Computed values

Task: estimate the r²SCAN+rVV10 result for rhombohedral MoGa$_6$Al$_7$Sb$_6$As$_7$Cl [R3].
Answer: formation enthalpy -0.2 eV/atom

Q: What does DFT (r2SCAN) give for cubic Ba$_7$Ta$_8$O$_{24}$ [Pm$\bar{3}$m]?
A: The K$_0$ is 200 GPa.